{"formula": "P2/c ScNbO4(110) on F-43m LiAlGe(110), fit 2", "xc": "r2SCAN+rVV10", "ideal work of separation [J/m²]": 1.03, "shortest interatomic distance across the interface [Å]": 1.84, "interface dipole barrier [eV]": -0.622}
{"formula": "CsCl-type NdHg (110)/orthorhombic Ca2Ga2O5 (010) junction", "xc": "r2SCAN+rVV10", "remark": "this method failed a lab check: work of separation", "ideal work of separation [J/m²]": 2.05}
{"formula": "fluorite-type NiSi2 (111)/pyrochlore Bi2Ru2O7 (111) junction", "xc": "r2SCAN+rVV10", "ideal work of separation [J/m²]": 3.46, "shortest interatomic distance across the interface [Å]": 1.67}
{"formula": "P63/m Ti3Se4(10-10) on Fm-3m LaTe(100)", "xc": "r2SCAN+rVV10", "ideal work of separation [J/m²]": 1.09, "shortest interatomic distance across the interface [Å]": 2.93, "contact potential difference Φ(film) − Φ(substrate) [eV]": 1.93}